First-principles data

Calculations on Ni₃Fe₂ (Fdd2) with r2SCAN with spin–orbit coupling yield an orbital moment μL of Fe for spins parallel to the a axis of 0.058 Bohr magnetons and a Fe orbital moment for magnetization along the b axis of 0.053 Bohr magnetons.
Calculations on Rh₆FeCr (P4/mmm) with r2SCAN with spin–orbit coupling yield a μ_orb of Cr (spins ∥ c) of 0.011 Bohr magnetons, a μ_orb of Fe (spins ∥ c) of 0.057 Bohr magnetons, an orbital moment μL of Cr for spins parallel to the a axis of 0.003 Bohr magnetons and an orbital moment μL of Fe for spins parallel to the a axis of 0.065 Bohr magnetons.
Calculations on FeMnNb₆ (I4/mmm) with r2SCAN with spin–orbit coupling yield a μ_orb of Mn (spins ∥ c) of 0.008 Bohr magnetons and an orbital moment μL of Mn for spins parallel to the a axis of 0.006 Bohr magnetons.
Calculations on BaEu₂P₂O₈ (R3̄m) with r2SCAN with spin–orbit coupling yield a μ_orb of Eu (spins ∥ c) of -0.007 Bohr magnetons and an orbital moment μL of Eu for spins parallel to the a axis of -0.012 Bohr magnetons.
Calculations on VK₂As₂ (Ibam) with r2SCAN with spin–orbit coupling yield a μ_orb of As (spins ∥ c) of 0.009 Bohr magnetons and an orbital magnetic moment of arsenic with spins along [140] of 0.007 Bohr magnetons.
With r2SCAN with spin–orbit coupling, we obtain for Al₂Cr₃TaC₂ (P3m1) a tantalum orbital moment m_orb for the [0.50 1 0.03] spin direction of -0.020 Bohr magnetons and an orbital magnetic moment of tantalum with spins along [1 2 3̄] of 0.001 Bohr magnetons.
With r2SCAN with spin–orbit coupling, we obtain for LaCrFe11 (Imm2) a μ_orb of La (spins ∥ c) of -0.013 Bohr magnetons, a μ_orb of Cr (spins ∥ c) of -0.021 Bohr magnetons, a La orbital moment for magnetization along the b axis of -0.016 Bohr magnetons and a Cr orbital moment for magnetization along the b axis of -0.024 Bohr magnetons.
Calculations on FePd9Ga2 (P4/mmm) with r2SCAN with spin–orbit coupling yield a μ_orb of Fe (spins ∥ c) of 0.056 Bohr magnetons and an orbital moment μL of Fe for spins parallel to the a axis of 0.058 Bohr magnetons.
Calculations on MnFe5 (Cmmm) with r2SCAN with spin–orbit coupling yield an orbital moment μL of Mn for spins parallel to the a axis of -0.002 Bohr magnetons and a Mn orbital moment for magnetization along the b axis of -0.003 Bohr magnetons.
Calculations on Rh2Pd5Pt5 (C2/m) with r2SCAN with spin–orbit coupling yield an orbital magnetic moment of rhodium with spins along [101] of 0.089 Bohr magnetons and a Rh orbital moment for magnetization along the b axis of 0.085 Bohr magnetons.
With r2SCAN with spin–orbit coupling, we obtain for BiFeB₂O₆ (R3̄) an iron orbital moment m_orb for the [0.10 1 0.26] spin direction of 0.015 Bohr magnetons and an iron orbital moment m_orb for the [−0.05 1 −0.36] spin direction of 0.016 Bohr magnetons.
Calculations on Fe₉Mo₂Nb (R3̄m) with r2SCAN with spin–orbit coupling yield a μ_orb of Mo (spins ∥ c) of 0.009 Bohr magnetons and an orbital moment μL of Mo for spins parallel to the a axis of 0.012 Bohr magnetons.
Calculations on LaCoRhP2 (I-4m2) with r2SCAN with spin–orbit coupling yield a μ_orb of Co (spins ∥ c) of 0.042 Bohr magnetons and an orbital magnetic moment of cobalt with spins along [1 1̄ 0] of 0.045 Bohr magnetons.
With r2SCAN with spin–orbit coupling, we obtain for LaMnCuP2 (I-4m2) an orbital magnetic moment of manganese with spins along [1 1̄ 0] of 0.012 Bohr magnetons and an orbital magnetic moment of manganese with spins along [110] of 0.012 Bohr magnetons.
Calculations on Ir₅MnTi₄ (P4/mmm) with r2SCAN with spin–orbit coupling yield a μ_orb of Mn (spins ∥ c) of 0.032 Bohr magnetons and an orbital moment μL of Mn for spins parallel to the a axis of 0.042 Bohr magnetons.
With r2SCAN with spin–orbit coupling, we obtain for SnRhMn (P6₃/mmc) a μ_orb of Mn (spins ∥ c) of 0.018 Bohr magnetons and an orbital moment μL of Mn for spins parallel to the a axis of 0.012 Bohr magnetons.
With r2SCAN with spin–orbit coupling, we obtain for Ga₂CoY₆ (P6̄2m) a μ_orb of Co (spins ∥ c) of 0.097 Bohr magnetons and an orbital moment μL of Co for spins parallel to the a axis of 0.067 Bohr magnetons.
Calculations on PtPdRhNi (I4̄m2) with r2SCAN with spin–orbit coupling yield a μ_orb of Ni (spins ∥ c) of 0.066 Bohr magnetons, a μ_orb of Rh (spins ∥ c) of 0.066 Bohr magnetons, a μ_orb of Pd (spins ∥ c) of 0.010 Bohr magnetons, a μ_orb of Pt (spins ∥ c) of 0.127 Bohr magnetons, an orbital moment μL of Ni for spins parallel to the a axis of 0.057 Bohr magnetons and an orbital moment μL of Rh for spins parallel to the a axis of 0.068 Bohr magnetons.
With r2SCAN with spin–orbit coupling, we obtain for CrMnGaC (P-3m1) a chromium orbital moment m_orb for the [0.50 1 −0.33] spin direction of -0.009 Bohr magnetons, a manganese orbital moment m_orb for the [0.50 1 −0.33] spin direction of 0.008 Bohr magnetons, a chromium orbital moment m_orb for the [0.50 1 0.12] spin direction of 0.004 Bohr magnetons and a manganese orbital moment m_orb for the [0.50 1 0.12] spin direction of 0.008 Bohr magnetons.
Calculations on Zr₂MnN₃ (Immm) with r2SCAN with spin–orbit coupling yield an orbital moment μL of Mn for spins parallel to the a axis of -0.003 Bohr magnetons and an orbital magnetic moment of manganese with spins along [0 1 4̄] of 0.015 Bohr magnetons.
With r2SCAN with spin–orbit coupling, we obtain for AlGaIrCo (F4̄3m) a μ_orb of Co (spins ∥ c) of 0.002 Bohr magnetons, a μ_orb of Ir (spins ∥ c) of 0.008 Bohr magnetons, an orbital moment μL of Co for spins parallel to the a axis of 0.038 Bohr magnetons and an orbital moment μL of Ir for spins parallel to the a axis of 0.011 Bohr magnetons.
With r2SCAN with spin–orbit coupling, we obtain for Pt₄Ni₂Co₃ (C2/m) a nickel orbital moment m_orb for the [1 0 0.38] spin direction of 0.025 Bohr magnetons and a Ni orbital moment for magnetization along the b axis of 0.024 Bohr magnetons.
Calculations on FrMnP (P4/nmm) with r2SCAN with spin–orbit coupling yield a μ_orb of Mn (spins ∥ c) of 0.007 Bohr magnetons and an orbital moment μL of Mn for spins parallel to the a axis of 0.005 Bohr magnetons.
With r2SCAN with spin–orbit coupling, we obtain for Ni₂Fe (I4₁/amd) a μ_orb of Fe (spins ∥ c) of 0.052 Bohr magnetons and an orbital moment μL of Fe for spins parallel to the a axis of 0.053 Bohr magnetons.
With r2SCAN with spin–orbit coupling, we obtain for Rh₃Fe₂ (C2/m) an iron orbital moment m_orb for the [1 0 0.71] spin direction of 0.063 Bohr magnetons and a Fe orbital moment for magnetization along the b axis of 0.062 Bohr magnetons.
With r2SCAN with spin–orbit coupling, we obtain for Rh₃NiFe₄ (I4/mmm) a μ_orb of Fe (spins ∥ c) of 0.062 Bohr magnetons and an orbital moment μL of Fe for spins parallel to the a axis of 0.064 Bohr magnetons.
Calculations on Pt₃Pd₃Mn₂ (Pmmm) with r2SCAN with spin–orbit coupling yield a μ_orb of Mn (spins ∥ c) of 0.021 Bohr magnetons and an orbital moment μL of Mn for spins parallel to the a axis of 0.026 Bohr magnetons.
Calculations on Ga₃Ni₁₂Cr (P4/mmm) with r2SCAN with spin–orbit coupling yield a μ_orb of Cr (spins ∥ c) of 0.005 Bohr magnetons and an orbital moment μL of Cr for spins parallel to the a axis of 0.000 Bohr magnetons.
Calculations on PdCoGe₂ (Pmc2₁) with r2SCAN with spin–orbit coupling yield a Co orbital moment for magnetization along the b axis of 0.042 Bohr magnetons and an orbital moment μL of Co for spins parallel to the a axis of 0.034 Bohr magnetons.
Calculations on MnAsS (Pmn2₁) with r2SCAN with spin–orbit coupling yield a μ_orb of Mn (spins ∥ c) of 0.012 Bohr magnetons, a μ_orb of As (spins ∥ c) of 0.005 Bohr magnetons, a Mn orbital moment for magnetization along the b axis of 0.013 Bohr magnetons and an As orbital moment for magnetization along the b axis of 0.009 Bohr magnetons.
Calculations on RhNi₂Co₃ (Fddd) with r2SCAN with spin–orbit coupling yield a μ_orb of Rh (spins ∥ c) of 0.056 Bohr magnetons and a Rh orbital moment for magnetization along the b axis of 0.052 Bohr magnetons.
Calculations on PdMn₂Zr₃ (P4/mmm) with r2SCAN with spin–orbit coupling yield a μ_orb of Mn (spins ∥ c) of -0.005 Bohr magnetons and an orbital moment μL of Mn for spins parallel to the a axis of 0.000 Bohr magnetons.